Calculated properties

CH$_{3}$I* dissociating to CH$_{3}$* + I* on Al/Cu-terminated η2-CuAl(001) (b < c < a) was studied in rev-vdW-DF2 (remark: not checked against measurements), where its reaction energy with each species adsorbed separately equals -1.97 eV.
A B$_{\mathrm{Si}}$-Al$_{\mathrm{Si}}$ pair in HfSiO$_{4}$ (space group I4$_{1}$/amd) (charge -1, spin 1/2, about Cs symmetry, nucleus: O with 1 B at 1.62 Å and 2 Hf at 2.31 to 2.36 Å, with the most spin) was studied in r²SCAN on HSE06 geometries (remark: in a test radical the isotropic part was over 25% off the all-electron value), where its isotropic part of the ¹⁷O hyperfine tensor equals -91.7 MHz and its ¹⁷O dipolar hyperfine coupling T (A∥ = a$_{iso}$ + 2T) equals -111 MHz.
the gas-phase dissociative electron attachment e⁻ + Cu(acac)(NMe3) → Cu(NMe3) + acac⁻ (acac: acetylacetonato) was studied in B2GP-PLYP-D3(BJ)//ωB97X-D3(BJ) (remark: not checked against measurements), where its 0 K thermochemical limit for the reaction equals 1.46 eV.
the reaction Ti(N(CH3)2)2Cl2* → Ti(CH3NCH2)(N(CH3)2)Cl2* + H* on Si/Ti-terminated Ti5Si3(0001) was studied in rev-vdW-DF2 (remark: this method missed its lab check; the program warned about an electronic state; the barrier may be far too high, as the path may not begin at the reactant's lowest pose; it probably has a faster way to split), where its barrier height from the adsorbed reactant to the transition state equals 0.47 eV and its transition-state level on the energy profile, with the gas-phase reactant as zero equals -2.92 eV.